Calculated properties

## tetragonal Cs$_{4}$PdPb$_{4}$ in P4$_{2}$/n, tetragonal
r2SCAN results
E$_{f}$: -0.35 eV/atom